Computed values

* Al9Fe3Ca (space group C2/m, No. 12): DFT-r2SCAN magnetic moment 0.39 μB per atom